Simulation summary

compound & space group & system & method & remark & result \\
\hline
rocksalt magnesium selenide & - & under uniaxial strain of +2.4% in the [001] direction & PET-OMat-S (machine-learned potential) & - & energy relative to the unstrained cell 3.493 meV/atom; uniaxial stress, positive in tension 2.115 GPa \\
Ag2P2O7 & C2/m & +2.25% shear strain between [001] and [010] & r2SCAN & - & lowest optical phonon at the zone centre (negative if imaginary) 57.43 cm⁻¹ \\
NY3Zn & Pm-3m, no. 221 & at the lattice parameters of MgY3N & PBEsol & - & density of states within about 0.2 eV of the Fermi level 0.949 states/eV per atom; Drude plasma energy (mean over directions) 2.237 eV; resistivity times mean free path, ρλ (mean over directions) 26.75 10⁻¹⁶ Ω m² \\
Ga2GeSe & I-42d, no. 122 & P = 4 GPa & DD-r2SCANH & - & computed smallest direct gap 1.540 eV \\
InSe2V & P-6m2, no. 187 & - & r2SCAN & - & formation energy -0.7 eV per atom \\
Fe5Ge2Mo & P-4m2, no. 115 & - & PBEsol & - & volume 12 Å³ per atom \\
Sb4Se3 & R-3m & - & r2SCAN+D3(BJ) & - & lattice constant a 4.115 Å; lattice constant c 40.64 Å; density 6.050 g/cm³; mean distance to the nearest neighbour 2.852 Å; shortest distance from Se to its first shell of neighbours 2.812 Å; longest distance from Se to its first shell of neighbours 2.995 Å \\
Al6MoWCo4 & I4/mmm & on the lattice of Ti6MoWCo4 & PET-OMat-S (machine-learned potential) & without LO-TO splitting & highest zone-center phonon 374 cm⁻¹ \\
Al3Mn4Si & P4/mmm, no. 123 & - & PBEsol & - & magnetic moment 0.8 μB per atom \\
As5BGa4 & I-4, no. 82 & - & PET-MAD-S 1.6 (machine-learned potential) & without LO-TO splitting & highest zone-center phonon 540 cm⁻¹ \\
InAg2Bi & Pm & at 8 GPa & r2SCAN & - & volume 21 Å³ per atom \\
As2La2O2PdZn & P-4m2, no. 115 & under uniaxial strain of +0.8% in the [100] direction & r2SCAN & - & lattice constant c 8.862 Å; density 6.956 g/cm³; mean distance to the nearest neighbour 2.458 Å; shortest distance from As to its first shell of neighbours 2.533 Å; longest distance from As to its first shell of neighbours 2.542 Å \\